According to HSE06-D3(BJ)//r2SCAN+rVV10, the reaction OH* + Si(nBu)(OH)3 → C4H11O3Si* + H2O (Si(nBu)(OH)3 = butyltrihydroxysilane) on SiOCH model surface of methylated a-SiO2 (2.8 Si-CH3/nm², 1.4 OH/nm²) (in-plane cell area 1.45 nm²) (remark: r2SCAN+rVV10 missed its lab check on barriers; one patch of a glass that a learned potential made; the slab may have a lower form) has a ΔE‡ (from the adsorbed state) of 1.54 eV and an energy of the transition state with respect to the separated reactants of 0.31 eV.

According to rev-vdW-DF2//r2SCAN+rVV10, the etch step (*Si)SiF3 + HF(g) + NH3(g) → *SiH + NH3(g) + SiF4(g) (HF breaking the last Si-Si back bond, with NH3 as the proton's relay; once the site has reacted with 2 HF) on Si(111), with one H on each top Si atom (1.15 nm² cell) (remark: r2SCAN+rVV10 missed its lab check on barriers) has a ΔE‡ relative to the adsorbed state of 0.46 eV, an ETS − E_separated reactants of -0.45 eV, a transition-state energy relative to the adsorbed products of 1.49 eV and an overall activation barrier including product desorption (maximum energy increase from any state to a subsequent one) of 0.46 eV.

At the ωB97M-V//r2SCAN+rVV10 level, the reaction PH3(g) + Cl* → PH2* + HCl(g) (exchange with a surface group; the two bonds swap partners) at a surface Ge atom next to Si on Si(001)-2x1:Cl (in-plane supercell area 2.36 nm²) (remark: not checked against measurements) shows a transition-state energy relative to the adsorbed state of 0.83 eV, an ETS − E(separated reactants) of 0.67 eV and a reverse activation energy from an intermediate of 0.41 eV.

At the HSE06-D3(BJ)//r2SCAN+rVV10 level, the reaction Mo(CO)6 → Mo(CO)5* + CO (neutral ligand's displacement) on hydroxylated monoclinic HfO2(-111), with 2.3 terminal OH and 2.3 bridging OH per nm² (1.31 nm² cell) (remark: not checked against measurements; a more strongly bound state lies off this path; the barrier may be largely the molecule's release from another site) shows a transition-state energy relative to the adsorbed state of 1.18 eV and an effective energy barrier including the desorption step (largest climb from any state to any later state) of 1.18 eV.